| Compound | Symmetry | Method | Result | measured |
|---|---|---|---|---|
| monoclinic AlFeCu₂O₄ | P2/c | r2SCAN+U | density 5.32 g/cm3; decomposition energy (negative if stable) 11 meV per atom | - |
| tetragonal Al₄CuAs₃Te₂ | I4̄m2 | r2SCAN | density 4.40 g/cm3; decomposition energy (negative if stable) 14 meV per atom; cohesive energy Ec 3.67 eV per atom | - |
| orthorhombic SnCu₂BaSe₄ | Ama2 | r2SCAN+rVV10 | density 5.56 g/cm3; decomposition energy (negative if stable) 4 meV per atom; cohesive energy Ec 3.97 eV per atom | density 5.555 g/cm³ (orthorhombic, calculated from X-ray cell) |
| cubic Bi₄Cu₃La₃ | I4̄3d | r2SCAN | density 9.35 g/cm3; cohesive energy Ec 4.03 eV per atom | - |
| rhombohedral CuLiO₂ | R3̄m | r2SCAN+U | density 4.97 g/cm3 | - |
| BaNi2P8 | I4/mmm | r2SCAN | density 3.92 g/cm3; decomposition energy (negative if stable) 185 meV per atom; cohesive energy Ec 3.86 eV per atom; electronic DOS g(EF) 0.42 per eV per atom | - |
| monoclinic HfGeBr₄Cl₂ | Cm | r2SCAN | density 3.65 g/cm3; decomposition energy (negative if stable) 43 meV per atom; cohesive energy Ec 3.62 eV per atom | - |
| tetragonal Al₁₀Fe₂₁Ta₉ | P4/m | r2SCAN | density 10.22 g/cm3; decomposition energy (negative if stable) 36 meV per atom; cohesive energy Ec 5.38 eV per atom; electronic DOS g(EF) 0.15 per eV per atom | - |